Simulation summary

Compound & Space group & Case & Functional & Remark & Result \\
\hline
otherwise uncovered germanium (001) surface with 2×1 periodicity & - & reaction SiH2* → SiH* + H* (decomposition of an adsorbed fragment; the group's H moves to a surface Ge atom that is two bonds from its site) bridging the two atoms of one dimer (Ge and Ge), 2.56 nm² supercell & HSE06-D3(BJ)//r2SCAN+rVV10 & not checked against measurements & reaction energy 0.32 eV \\
triclinic ordered Hf0.5Zr0.5O2 & P-1, No. 2 & F-for-O substitution, ordered alloy, Wyckoff 2i, site environment 1 Hf + 2 Zr + 1 O, d_avg = 2.20 Å, all Δμ = 0 vs. the pure elements & HSE06 hybrid DFT & not checked against measurements & E_form (EF at midgap) -1.08 eV; equilibrium charge state for a mid-gap Fermi level 1 e; formation energy E_f of the defect with charge +1 for a Fermi level at the top of the valence band -3.81 eV; formation energy E_f of the defect with charge 0 for a Fermi level at the top of the valence band 1.41 eV \\
gaseous AlMe3(NH3)⁺ & - & doublet, cation of: amminetrimethylaluminium & ωB97X-D3(BJ) & - & zero-point energy EZP 3.921 eV \\
wurtzite AlN & P6_3mc, No. 186 & pair made of interstitial N and an O-for-N substitution, ground-state configuration in each charge state & DD-r2SCAN & not checked against measurements & algebraically smallest eigenvalue of Pij, the elastic dipole tensor, in the 0 charge state (positive if the crystal expands) 7.2 eV; intermediate principal elastic dipole component, charge 0 (sign convention: positive = expansive) 12.0 eV; largest principal value of the elastic dipole tensor in charge state 0 (positive for lattice expansion) 17.6 eV \\
amorphous InZnO_x (In/Zn = 1/3) & - & Zn atom (bonded to 4 O; 3.82 Å from the defect) at an O vacancy (charge 0; the missing O was bonded to 1 In and 3 Zn; nearest metals Zn at 1.7 Å, In at 1.9 Å, Zn at 1.9 Å, Zn at 2.2 Å and Zn at 3.0 Å) & r2SCAN meta-GGA & such values missed their lab check; a learned potential made the glass; it may ionize in a larger cell & ⁶⁷Zn quadrupolar coupling constant C_Q -20.8 MHz; EFG tensor asymmetry 0.66 \\
monoclinic InGaZnO4 & P2/m, No. 10 & pair made of a F interstitial defect and an Al-for-Ga substitution, Ga and Zn ordered in rows, charge +2, spin 3/2, about C1 symmetry, nucleus: In with 6 O at 2.13 to 2.27 Å, 3.31 Å from the atom with the most spin & HSE06 hybrid DFT & the isotropic part lacks core polarization & smallest-magnitude principal value of the ¹¹⁵In hyperfine tensor -5.82 MHz; intermediate-magnitude principal value of the ¹¹⁵In hyperfine tensor -5.94 MHz; ¹¹⁵In hyperfine A-tensor eigenvalue with the largest absolute value -6.20 MHz \\
OH-terminated m-HfO2(-111) (terminal OH: 2.3 nm⁻², bridging OH: 2.3 nm⁻²) & - & surface Hf atom (bonded to 6 O, and to F of the adsorbate; 1.5 Å below the adsorbate-free surface's top heavy atom; one of 3 alike) beside the adsorbed product of the step O-H* + WF6 → O-WF5* + HF, coverage 0.76 × 10¹⁴ cm⁻² & HSE06 ΔSCF on r2SCAN+rVV10 geometries & its lab check passed, but had no case like this; the product may have lower forms; less sure for a transition metal in a compound & Hf 4f7/2 relative binding energy (substrate line set to zero) 0.31 eV \\
monoclinic ZrO2 & - & Y-for-Zr substitution, chemical potentials referenced to the elemental phases & HSE06 hybrid DFT & a hybrid suits this metal reservoir poorly; not checked against measurements & E_form (EF at midgap) 0.84 eV; equilibrium charge state for a mid-gap Fermi level -1 e; formation energy E_f of the defect with charge -1 for a Fermi level at the top of the valence band 3.48 eV \\
TiO2 in the rutile structure with Al on 2 of the Ti sites and 1 O site left vacant in 16 formula units & - & single stress-free SQS cell, Cm, axes as in undistorted rutile, a ≤ b & r2SCAN+rVV10 & not checked against measurements; the cell is polar, so this may be a frozen ferroelectric's response; undoped rutile TiO2 comes out much too soft; includes local shifts around the defects & formal-charge ionic polarization 2.2 μC/cm² \\
hydroxylated α-Al2O3(0001), with 15.3 bridging OH per nm² & - & Si atom (in C3H9Si; bonded to 3 C, and to O of the surface) of the adsorbed product of the step O-H* + SiMe3Cl → O-SiMe3* + HCl, coverage 0.73 per nm² & r2SCAN ΔSCF on r2SCAN+rVV10 geometries & not checked against measurements; the product may have lower forms & ΔEB(Si 2p3/2) relative to Si bound to one Cl and 3 C in gaseous (CH3)3SiCl -1.99 eV; initial-state part of the Si 2p3/2 shift (relative to Si bonded to 3 C and Cl in gaseous SiMe3Cl) -1.18 eV; final-state (screening) part of the Si 2p3/2 shift (relative to Si bonded to 3 C and Cl in gaseous SiMe3Cl) -0.81 eV \\
Ge(001)-(2×1):H surface, apart from the reacting sites & - & reaction Ge2H6(g) → GeH3* + GeH3* (dissociative adsorption; GeH3 goes to the Sn atom and GeH3 to the Ge atom) at the two atoms of one dimer (bare Ge and bare Sn), 2.56 nm² supercell & RPBE//r2SCAN+rVV10 & r2SCAN+rVV10 missed its lab check on barriers; a lower path may exist; other bonds change too; the product isn't quite the equation's & backward reaction barrier 0.92 eV \\
Cu monomer on bare GaN(10-10) & - & - & transition-state theory on r2SCAN+rVV10 & this method missed its lab check on barriers; a lower route may have been missed & jump rate per path along the easiest diffusion direction at 25 °C 6.5 s⁻¹; jump rate per path along the easiest diffusion direction at 100 °C 1600 s⁻¹; jump rate per path along the easiest diffusion direction at 250 °C 890000 s⁻¹; jump rate per path along the easiest diffusion direction at 400 °C 2.9e+07 s⁻¹ \\